Crystal  Space group  Method  Result  measured
K2PdCl4  P4/mmm  r2SCAN+rVV10  quadrupole coupling size (Cl) 34.6 MHz; highest NQR line (Cl) 17.3 MHz  -
K2Ag2US4  C2/m  HSE06 hybrid DFT  calculated least direct gap 2.44 eV  -
MgRhF6  R-3  r2SCAN meta-GGA  hole mass (in the ab plane) 10 m_e; hole mass (along c) 14 m_e  -
GdV2Al20  Fd-3m  r2SCAN meta-GGA  energy of formation -0.21 eV/atom  -
Co2F5  P-1  r2SCAN+U  mean electron mass 14.00 m_e  -
NiPt4CuGa2  P4/mmm  r2SCAN meta-GGA  mean Bader charge (Ni) 0.39 e; mean Bader charge (Pt) -0.64 e; mean Bader charge (Cu) 0.38 e; mean Bader charge (Ga) 0.91 e  -
Ag5SbSe4  Cmc21  HSE06 hybrid DFT  calculated band gap 0.86 eV  -
CuFe2O4 (cupric ferrite)  P4_122  r2SCAN+U  mean Bader basin volume (Cu) 8.7 Å³; mean Bader basin volume (Fe) 8.5 Å³; mean Bader basin volume (O) 12.1 Å³  -
Ba2Pd6As3  P-62m  r2SCAN meta-GGA  mean Bader charge (Ba) 1.30 e; mean Bader charge (Pd) -0.25 e; mean Bader charge (As) -0.36 e  -
Ca6Pt5  Immm  r2SCAN meta-GGA  permittivity at 633 nm (ε1) -12; permittivity at 633 nm (ε2) 16  -
Sc4Rh3Al  P4/mmm  r2SCAN meta-GGA  mean Bader charge (Sc) 1.53 e; mean Bader charge (Rh) -1.79 e; mean Bader charge (Al) -0.76 e  -
Na2Li5Sn4  R-3m  r2SCAN meta-GGA  mean interband ε2 from 800 to 2500 nm 14  -
Rb2K2HgP2  R-3m  r2SCAN+rVV10 shifted to the HSE06 gap  calculated onset above band gap 0.70 eV; onset of direct absorption at 10 per μm 2.51 eV; direct absorption at 589 nm 0.63 per μm; efficiency of an ideal solar cell 0.5 μm thick by direct absorption 14.1 %  -
wurtzite InP  P63mc  r2SCAN+rVV10 shifted to the HSE06 gap  refractive index at long wavelengths 2.98; electronic permittivity 8.89; refractive index at 589 nm 3.32; birefringence at long wavelengths 0.032; birefringence at 589 nm 0.073; onset of direct absorption at 1 per μm 1.57 eV  InP (F-43m): refractive index 3.41 (at the band gap energy), electronic permittivity 9.52 (300 K)
BaCd2  Imma  r2SCAN meta-GGA  states at the Fermi level 0.58 per eV per atom  -
ZnScInF6  P312  r2SCAN shifted to the HSE06 gap  refractive index at long wavelengths 1.61; electronic permittivity 2.59; refractive index at 589 nm 1.64; birefringence at long wavelengths 0.012; birefringence at 589 nm 0.014; Abbe number 27  -
Ce3Sn5  Cmcm  r2SCAN meta-GGA  net moment 0.43 μB/atom  -
Tl3Co2Cl8  C2/m  r2SCAN+U+rVV10  volume 27.6 Å³/atom  -
TaV3Mn4  Pmmm  r2SCAN meta-GGA  net moment 0.19 μB/atom  -
Nb2RhPt6  C2/m  r2SCAN meta-GGA  interband ε2 (0.5 eV) 77; interband ε2 (0.75 eV) 66; interband ε2 (1 eV) 56; interband ε2 (1.25 eV) 58; interband ε2 (1.5 eV) 43; interband ε2 (2 eV) 32  -
Y2RuCu  Fm-3m  r2SCAN meta-GGA  unscreened plasma energy of free electrons 5.11 eV; lowest plasmon 10.56 eV; plasmonic quality −ε1/ε2 at 633 nm 0.23; sunlight absorbed by an opaque piece 41 %; daylight through a 10 nm film 31 %; mean interband ε2 from 800 to 2500 nm 31  -
Ca3Ir4Si4  I-43m  r2SCAN meta-GGA  elastic constant (C11) 233 GPa; elastic constant (C12) 101 GPa; elastic constant (C44) 55.6 GPa  -
Sc2RuPt3Si4  P-4m2  r2SCAN meta-GGA  energy of formation -1.02 eV/atom  -
Ti2Ru5GaB2  P4/mbm  r2SCAN meta-GGA  permittivity at 633 nm (ε1) 13; permittivity at 633 nm (ε2) 28  -